First-principles data

zinc-blende boron nitride, S-on-N substitution next to a N vacancy defect, charge +1, spin 1/2, about Cs symmetry, nucleus: B with 4 N at 1.55 to 1.56 Å, 2.48 Å from the atom with the most spin, mean of 3 alike | HSE06 (remark: a lower, rearranged state exists; in a test radical the isotropic part was over 25% off the all-electron value) | ¹¹B Fermi contact term A_iso 8.29 MHz | A_dip(¹¹B) (A∥ = A_iso + 2A_dip) 1.05 MHz